DFT results

[HSE06-D3(BJ)//r2SCAN+rVV10] amorphous SiO2 with 4.1 OH per nm², reaction O-H* + Hf(MeCp)2Me(OMe) → O-Hf(MeCp)2(OMe)* + CH4 (Hf(MeCp)2Me(OMe) = methoxo(methyl)bis(methylcyclopentadienyl)hafnium) at a full inhibitor layer of bis(dimethylamino)dimethylsilane (bound by SiMe2(NMe2)2 + H* → SiC4H12N* + C2H7N; 2.1 per nm²), less one molecule per cell,, 1.45 nm² cell (remark: not checked against measurements; one patch of a glass that a learned potential made; the reference layer relaxed to a lower form; the slab has a lower form): ETS relative to the separated reactants = 0.15 eV, reaction barrier from the adsorbed state = 1.17 eV, increase in TS energy caused by the inhibitor, relative to the uninhibited surface, each at its best site = 0.95 eV, final-state energy with products adsorbed, relative to reactants at infinite separation = -2.30 eV, overall reaction energy, separated reactants to separated products = -2.15 eV